## dimerized Si(100) (2×1) with one Si-Cl bond on every dimer atom vs. a-SiO2 with [OH] = 4.1 nm⁻², initial uptake of RuO4 with no inhibitor, precursor at 10 Pa
transition-state theory on optB88-vdW//r²SCAN+rVV10 (no better than guessing on published processes) results
remark: r2SCAN+rVV10 missed its lab check on sticking probabilities; first steps on ideal surfaces, not a film's selectivity; one patch of a glass that a learned potential made; the limits are for a further step that takes 1 s or no time; the slab has a lower form; this approach missed its lab check on selectivity; uptake on Cl-terminated Si may be too high
lower limit of log10 of the uptake rate on Cl-terminated Si over that on SiO2 (150 °C): 10.1
lower limit of log10 of the uptake rate on Cl-terminated Si over that on SiO2 (250 °C): 9.0
lower limit of log10 of the uptake rate on Cl-terminated Si over that on SiO2 (350 °C): 8.2
upper limit of log10 of the uptake rate on Cl-terminated Si over that on SiO2 (150 °C): 22.2
upper limit of log10 of the uptake rate on Cl-terminated Si over that on SiO2 (250 °C): 21.1
upper limit of log10 of the uptake rate on Cl-terminated Si over that on SiO2 (350 °C): 20.3